compound, symmetry, method, calculated band gap of a free layer [eV]
Mg(BH₄)₂, P3̄m1, vdW-DF-cx, 5.43